Computed values

Q: What does PET-MAD-S 1.6 (machine-learned potential) give for tetragonal BaGa2Po4 in I422?
A: The Voigt–Reuss–Hill shear modulus is 12.90 GPa, the Young's modulus E in the Hill approximation is 32.68 GPa, the C11 is 34.40 GPa, the C12 is 16.74 GPa, the C13 is 15.21 GPa and the C33 is 49.29 GPa.

Q: What does SevenNet-0 (machine-learned potential) give for tetragonal Pd5PtSn2 in I4/mmm?
A: The Voigt–Reuss–Hill shear modulus is 36.11 GPa, the Young's modulus E in the Hill approximation is 100.4 GPa, the highest Gamma-point phonon wavenumber of the calculated cell is 175.5 cm-1, the E_mix (ref. Pt3Sn and Pd3Sn, both Pm-3m) is -8.354 meV/atom, the Poisson's ratio from the Hill-averaged bulk and shear moduli is 0.390 and the v_L (polycrystal) is 4.077 km/s.

Q: What does PBEsol give for Ba2AlTaO6 in P4/mmm?
A: The Voigt–Reuss–Hill shear modulus is 114.8 GPa, the Young's modulus E in the Hill approximation is 281.9 GPa, the C11 is 343.9 GPa, the C12 is 105.4 GPa and the C13 is 106.3 GPa.

Q: What does PET-MAD-S 1.6 (machine-learned potential) give for tetragonal TaRu2Sb in P4/mmm?
A: The Voigt–Reuss–Hill shear modulus is 57.10 GPa, the Young's modulus E in the Hill approximation is 156.8 GPa, the C11 is 263.4 GPa, the C12 is 187.1 GPa, the C13 is 145.5 GPa and the C33 is 371.6 GPa.

Task: estimate the PET-OMat-S+D3(BJ) (machine-learned potential) result for triclinic Ga4AlAs4N in P1.
Answer: Voigt–Reuss–Hill shear modulus 48.17 GPa, Young's modulus E in the Hill approximation 120.5 GPa, highest Gamma-point phonon wavenumber of the calculated cell 616.7 cm-1, E_mix (ref. Ga4AlN5 and Ga4AlAs5, both I-4) 70.35 meV/atom, Poisson's ratio from the Hill-averaged bulk and shear moduli 0.251 and theoretical Vickers hardness (H_v, empirical model) 7.273 GPa

Task: estimate the SevenNet-l3i5 (machine-learned potential) result for tetragonal Ti3Rh5 in P4/mmm (remark: doubtful: it relaxed to a cell whose proportions differ from the given one's by over 8%).
Answer: Voigt–Reuss–Hill shear modulus 37.42 GPa, Young's modulus E in the Hill approximation 103.7 GPa, C11 177.8 GPa, C12 120.2 GPa, C13 146.2 GPa and C33 196.8 GPa

Task: estimate the PET-OMAD-S (machine-learned potential) result for monoclinic Rb3NaI8 in Cm.
Answer: Voigt–Reuss–Hill shear modulus 1.88 GPa, Young's modulus E in the Hill approximation 5.27 GPa, Poisson's ratio from the Hill-averaged bulk and shear moduli 0.402, v_L (polycrystal) 1.725 km/s, v_t (polycrystal) 0.700 km/s and θ_D^el 65.50 K

Q: What does PET-OMat-S (machine-learned potential) give for TiIr4Al3 in I4/mmm?
A: The Voigt–Reuss–Hill shear modulus is 107.1 GPa, the Young's modulus E in the Hill approximation is 277.2 GPa, the C11 is 350.5 GPa, the C12 is 161.6 GPa, the C13 is 173.4 GPa and the C33 is 309.1 GPa.

Q: What does B3LYP give for tetragonal LiGaS2 in I-42d?
A: The Voigt–Reuss–Hill shear modulus is 25.63 GPa, the Young's modulus E in the Hill approximation is 64.59 GPa, the C11 is 66.59 GPa, the C12 is 26.86 GPa, the C13 is 37.58 GPa and the C33 is 69.07 GPa.

Q: What does PBEsol give for RbKSe in F-43m?
A: The Voigt–Reuss–Hill shear modulus is 7.41 GPa, the Young's modulus E in the Hill approximation is 19.30 GPa, the C11 is 28.50 GPa, the C12 is 10.25 GPa and the C44 is 6.44 GPa.

Task: estimate the PBEsol result for tetragonal Sr2GaO4 in I4/mmm.
Answer: Voigt–Reuss–Hill shear modulus 41.91 GPa, Young's modulus E in the Hill approximation 112.0 GPa, C11 186.4 GPa, C12 50.44 GPa, C13 89.23 GPa and C33 211.6 GPa

Q: What does SevenNet-0 (machine-learned potential) give for rhombohedral CoNiGe2Si2 in R-3m?
A: The Voigt–Reuss–Hill shear modulus is 20.46 GPa, the Young's modulus E in the Hill approximation is 58.38 GPa, the C11 is 164.2 GPa, the C12 is 119.8 GPa, the C13 is 118.8 GPa and the C33 is 154.8 GPa.

Task: estimate the PET-OMat-S (machine-learned potential) result for tetragonal Mo2IrNi in P4/mmm.
Answer: Voigt–Reuss–Hill shear modulus 119.7 GPa, Young's modulus E in the Hill approximation 312.4 GPa, C11 344.5 GPa, C12 247.6 GPa, C13 207.3 GPa and C33 387.8 GPa

Q: What does PET-MAD-S 1.6 (machine-learned potential) give for Sr2Hg4AlInSi2 in C2?
A: The Voigt–Reuss–Hill shear modulus is 16.80 GPa, the Young's modulus E in the Hill approximation is 45.39 GPa, the Poisson's ratio from the Hill-averaged bulk and shear moduli is 0.351, the v_L (polycrystal) is 3.003 km/s, the v_t (polycrystal) is 1.438 km/s and the θ_D^el is 166.8 K.

Q: What does PET-OMAD-S (machine-learned potential) give for tetragonal CuAgCdGeTe4 in I-4?
A: The Voigt–Reuss–Hill shear modulus is 16.41 GPa, the Young's modulus E in the Hill approximation is 44.20 GPa, the highest Gamma-point phonon wavenumber of the calculated cell is 214.4 cm-1, the E_mix (ref. Cu2CdGeTe4 and Ag2CdGeTe4, both I-42m) is -1.052 meV/atom, the Poisson's ratio from the Hill-averaged bulk and shear moduli is 0.347 and the v_L (polycrystal) is 3.397 km/s.

Q: What does PET-OMAD-S (machine-learned potential) give for tetragonal CuAl2Se4 in I-42m?
A: The Voigt–Reuss–Hill shear modulus is 14.65 GPa, the Young's modulus E in the Hill approximation is 39.24 GPa, the C11 is 56.87 GPa, the C12 is 44.74 GPa, the C13 is 28.05 GPa and the C33 is 53.70 GPa.

Q: What does PET-MAD-S 1.6 (machine-learned potential) give for MoP2 in Fd-3m?
A: The Voigt–Reuss–Hill shear modulus is 2.66 GPa, the Young's modulus E in the Hill approximation is 7.83 GPa, the C11 is 48.78 GPa, the C12 is 44.62 GPa, the C44 is 3.14 GPa and the Poisson's ratio from the Hill-averaged bulk and shear moduli is 0.472.

Task: estimate the MACE-MPA-0 (machine-learned potential) result for rhombohedral In2SeS in R3m.
Answer: Voigt–Reuss–Hill shear modulus 12.77 GPa, Young's modulus E in the Hill approximation 33.26 GPa, C11 68.86 GPa, C12 35.27 GPa, C13 20.50 GPa and C33 21.39 GPa

Task: estimate the SevenNet-l3i5 (machine-learned potential) result for tetragonal Hf2Ni2GaSb in I-42d.
Answer: Voigt–Reuss–Hill shear modulus 39.07 GPa, Young's modulus E in the Hill approximation 107.1 GPa, C11 208.0 GPa, C12 99.74 GPa, C13 102.4 GPa and C33 211.6 GPa

Task: estimate the PBEsol result for triclinic CuAgCd2Ga2Se6 in P1.
Answer: Voigt–Reuss–Hill shear modulus 19.32 GPa, Young's modulus E in the Hill approximation 52.28 GPa, highest Gamma-point phonon wavenumber of the calculated cell 261.8 cm-1, E_mix (ref. AgCdGaSe3 and CuCdGaSe3, both Cm) 3.766 meV/atom, Poisson's ratio from the Hill-averaged bulk and shear moduli 0.353 and v_L (polycrystal) 3.865 km/s

Q: What does PET-OMAD-S (machine-learned potential) give for CdCu6In in P-6m2?
A: The Voigt–Reuss–Hill shear modulus is 39.77 GPa, the Young's modulus E in the Hill approximation is 107.9 GPa, the C11 is 168.5 GPa, the C12 is 104.8 GPa, the C13 is 91.04 GPa and the C33 is 223.0 GPa.

Task: estimate the MACE-MPA-0 (machine-learned potential) result for tetragonal Cr5MoSi2 in P-4m2.
Answer: Voigt–Reuss–Hill shear modulus 132.6 GPa, Young's modulus E in the Hill approximation 339.2 GPa, highest Gamma-point phonon wavenumber of the calculated cell 340.3 cm-1, E_mix (ref. Mo3Si and Cr3Si, both Pm-3n) 51.98 meV/atom, Poisson's ratio from the Hill-averaged bulk and shear moduli 0.279 and v_L (polycrystal) 7.783 km/s

Task: estimate the MACE-MPA-0 (machine-learned potential) result for tetragonal CaIrCuSi2 in I-4m2.
Answer: Voigt–Reuss–Hill shear modulus 48.45 GPa, Young's modulus E in the Hill approximation 126.5 GPa, C11 176.7 GPa, C12 45.65 GPa, C13 89.25 GPa and C33 185.9 GPa

Task: estimate the MACE-MPA-0+D3(BJ) (machine-learned potential) result for orthorhombic Na2PtS2 in Immm.
Answer: Voigt–Reuss–Hill shear modulus 13.16 GPa, Young's modulus E in the Hill approximation 36.39 GPa, Poisson's ratio from the Hill-averaged bulk and shear moduli 0.383, v_L (polycrystal) 3.593 km/s, v_t (polycrystal) 1.563 km/s and θ_D^el 197.6 K